Calculated properties

As measured, AuIn2 (Fm-3m) has a = 6.52 Å (fluorite, 298 K). With r²SCAN, we obtain for AuIn2 (Fm-3m) a lattice constant a of 6.571 Å.

In experiments on TiC (Fm-3m), a = 4.329 Å (fcc). Calculations on rocksalt TiC with LAK yield a lattice constant a of 4.353 Å.